Simulation summary

Formula; Space group; Case; Functional; Frequency of the lowest Γ-point optical mode (negative values denote imaginary frequencies) [cm-1]
PbSi7; R3m; -; PET-OMat-S (machine-learned potential); 45.30
rhombohedral indium monosulfide; R3m, No. 160; on the lattice of InSe; PET-OMat-S+D3(BJ) (machine-learned potential); 44.24
Tc2Al; I4/mmm; -1.5% uniaxial strain along [001]; PET-OMAD-S (machine-learned potential); 265.7
tetragonal NbWAl₆ intermetallic; P4/mmm, No. 123; -; PET-MAD-S 1.6 (machine-learned potential); 113.5